Simulation summary

Within WC, AlC3Nb6Si2 [Cmcm] (remark: doubtful: it includes the strain energy of another functional's geometry) is found to have a ΔH_mix relative to Nb2AlC (P63/mmc) and Nb2SiC (P63/mmc) of 11.26 meV/atom.